DFT results

[PBEsol on HSE06 geometries] alpha-alumina, Si_Al–O_i pair, charge 0, spin 1/2, about C1 symmetry, nucleus: Al with 7 O at 1.87 to 2.15 Å, 1.87 Å from the atom with the most spin (remark: this charge is never the stable one; the isotropic part lacks core polarization): isotropic hyperfine parameter a for ²⁷Al = -22.5 MHz, b(²⁷Al) = (A∥ − A_iso)/2 = 0.85 MHz
[HSE06] wurtzite AlN [P63mc], Tc on Al's site, charge -2, spin 2, about Cs symmetry, nucleus: Al with 4 N at 1.81 to 1.92 Å, 3.27 Å from the atom with the most spin, mean of 2 alike (remark: the isotropic part lacks core polarization): isotropic hyperfine parameter a for ²⁷Al = 3.10 MHz, b(²⁷Al) = (A∥ − A_iso)/2 = -0.38 MHz